r2SCAN gives a dilute Mn impurity in Zr$_4$AlC$_3$ (P6$_3$/mmc, hexagonal) a heat of solution of Mn of 0.92 eV, a heat of solution of Mn at saturation of 1.11 eV and a change of volume by one atom of Mn of 2.4 Å³.